{"compound": "monoclinic hafnium dioxide", "system": "C_{O}–C_{O} complex, charge -1, spin 1/2, on the O site with 4 Hf at a mean 2.20 Å and the O site with 3 Hf at a mean 2.08 Å, about C1 symmetry, nucleus: Hf with 6 O at 2.10 to 2.20 Å and 1 C at 2.35 Å, 2.93 Å from the atom with the most spin", "method": "HSE06", "net spin on the atom (in its Voronoi cell) [electrons]": 0.060, "net s spin on the atom (in its PAW sphere) [electrons]": 0.002, "net p spin on the atom (in its PAW sphere) [electrons]": 0.003, "net d spin on the atom (in its PAW sphere) [electrons]": 0.044}
{"compound": "beta-trisilicon tetranitride", "system": "P_{N} defect, charge -1, spin 1/2, on the N site with 3 Si at a mean 1.74 Å, about C1 symmetry, nucleus: N with 3 Si at 1.70 to 1.76 Å, 1.76 Å from the atom with the most spin", "method": "PBEsol on HSE06 geometries", "remark": "this charge is never the stable one", "isotropic ¹⁴N hyperfine coupling a [MHz]": 48.7, "axial ¹⁴N hyperfine coupling b (A∥ = a + 2b) [MHz]": 1.47, "quadrupole coupling eQVzz/h of ¹⁴N [MHz]": -2.18, "net spin on the atom (in its Voronoi cell) [electrons]": 0.054}
{"compound": "interstitial N at the coincidence interface of B20 CoSi(001) with N-terminated TiN(111)", "system": "Γ = 1/1.15 atoms/nm², 6:15 interface supercell, twisted by 0°, TiN lattice strained 1.5% and -2.4%", "method": "r²SCAN", "remark": "not checked against measurements; an idealized interface, with no sites tried inside the TiN; may not be fully relaxed; the host has moments that may be an artifact; the interface was relaxed in a higher electronic state", "segregation energy from an interstitial site in bulk CoSi (negative if bound) (most stable site) [eV]": -3.18}
{"compound": "Sc/Si-terminated ScSi(010) surface with a layer of adsorbed NO (lattice parameters c < a < b)", "system": "slab area 1.16 × 10⁻¹⁴ cm² per cell", "method": "harmonic free energies on optB88-vdW//rev-vdW-DF2", "remark": "not checked against measurements; rough, and ignores reactions; a lower bound, as no denser layer was counted", "equilibrium coverage (200 °C, under 10 Pa of NO) [per nm²]": 8.6, "equilibrium coverage (300 °C, under 10 Pa of NO) [per nm²]": 8.6, "equilibrium coverage (400 °C, under 10 Pa of NO) [per nm²]": 8.6}